According to PET-OMat-S (machine-learned potential), MnGe2 (Fmmm, orthorhombic) has a cell volume per atom of 13.9 Å³/atom.
At the rVV10 level, Ti2MnSe4S2 (C2/m) shows a formation energy of -0.97 eV per atom.
At the r²SCAN level, a Bi_Zn center in wurtzite-derived ZnSiN2 (site fraction 1/8) shows a substitution energy of 5.79 eV.
According to PBEsol, the (11-20) surface of V4SnC2Se (P-6m2, hexagonal) (t_film = 6.2 Å) has a vacuum work function of 4.25 eV.
According to vdW-DF2, the (010) surface of BaLaAgS3 (P2_1/m, monoclinic) (t_film = 6.4 Å) (remark: doubtful: it includes the strain energy of another functional's geometry) has a surface energy γ of 0.78 J m-2.
At the r²SCAN level, the (110) surface of TiIr4Al5 (P4/mmm, tetragonal) (t_film = 4.2 Å) shows a calculated band-gap energy of 0.00 eV.
According to PBEsol, Ba2SrSTeSe (Pm, monoclinic) (remark: doubtful) has a conduction-band effective mass of 0.38 m_e.
According to r²SCAN+SOC, CsVCl6 (C2/m, monoclinic) (remark: doubtful) has a conduction-band effective mass of 3.13 m_e.
At the HISS level, the (11-20) surface of ScO (R-3m, rhombohedral) (t_film = 4.9 Å) (remark: doubtful: it includes the strain energy of another functional's geometry) shows a surface energy γ of 1.30 J m-2.
According to r²SCAN+D3(BJ), SnZnTe2 (P6_3mc, hexagonal) has a formation energy of -0.28 eV per atom.
At the WC level, the (100) surface of orthorhombic RuB2 (t_film = 8.6 Å) (remark: doubtful: it includes the strain energy of another functional's geometry) shows a surface energy γ of 2.82 J m-2.
At the HSE06 level, a Pd_Mo center in scheelite-type SrMoO4 (I4_1/a, tetragonal) (site fraction 1/4) shows a calculated maximum gap around the Fermi energy of 2.449 eV and a calculated E_LUMO − E_HOMO of 2.449 eV.
At the r²SCAN+D3(BJ) level, Ti3S2SeTe3 (R3, rhombohedral) shows a lattice parameter along the a axis of 6.245 angstrom, a length of lattice vector c of 18.90 angstrom, a density of 5.224 g/cm3, an average nearest-neighbor distance of 2.538 angstrom and a Ti–neighbour distance averaged over the 6 closest atoms of 2.614 angstrom.
According to HSE06, Nb6MoCr (I4/mmm) (remark: doubtful: it includes the strain energy of another functional's geometry) has a formation energy of 0.13 eV per atom.
According to PBEsol, Na substituting for Au in Au (Fm-3m) (1 in 27) (remark: doubtful) has a mean density of states in a window of roughly ±0.4 eV centred on EF of 0.281 states/eV per atom.
According to r²SCAN+rVV10, the (100) surface of MoIr2Co (I4/mmm) (3.8 Å film) has a mean density of states in a window of roughly ±0.2 eV centred on EF of 1.014 states/eV per atom and a largest local magnetic moment (spin contribution) of 2.072 μB.
According to r²SCAN, AgCu2PS4 (Pmn2_1, orthorhombic) has an onset of the high-absorption region (α ≥ 10/μm) of 2.446 eV, a reflectance (589 nm) of 28.78 %, a refractive index at a wavelength of 589 nm of 3.308, an extinction coefficient at 589 nm of 0.149, a refractive index at a wavelength of 193 nm of 2.224 and an extinction coefficient at 193 nm of 1.466.
At the r²SCAN level, Ir2Ag3PtNi2Al8 (Amm2, orthorhombic) shows a mean density of states in a window of roughly ±0.4 eV centred on EF of 0.292 states/eV per atom and a mixing enthalpy with respect to I4mm IrPt2NiAl4 and I4mm IrAg2NiAl4 of -11.13 meV atom⁻¹.
According to HSE06, a Sc_Pt center in L12 FePt3 (Pm-3m, cubic) (Sc doping level: 8.33%) (remark: not the ground state) has a mean density of states in a window of roughly ±0.4 eV centred on EF of 0.415 states/eV per atom, a spin polarization P close to the Fermi level of -22.63 %, a net spin magnetisation per cell of 17.33 μB and a largest local magnetic moment (spin contribution) of 3.679 μB.
According to PBEsol, a Sn_In center in SrHg2In2 (I4/mmm, tetragonal) (site fraction 1/10) has a mean density of states in a window of roughly ±0.4 eV centred on EF of 0.383 states/eV per atom.
At the r²SCAN level, a film with its surfaces parallel to the (001) planes of ZrIn2 (about 14 Å thick, with zinc in place of the outermost indium) shows a vacuum work function of 3.80 eV.
At the BEEF-vdW level, BeAg2SnTeS3 (P1, triclinic) shows a cell volume per atom of 24.3 Å³/atom.
According to PBEsol, Hf4AlP (I422, tetragonal) has a lowest ω_opt(Γ) (< 0 if imaginary) of 96.98 cm⁻¹.
At the r²SCAN+SOC level, a neutral V_Pb center (site 3 of 4) in Pb7SnSe8 (P-1, triclinic) (32-atom supercell, referenced to the pure elements) (remark: doubtful: it includes the strain energy of another functional's geometry) shows a formation energy E_f of 1.21 eV.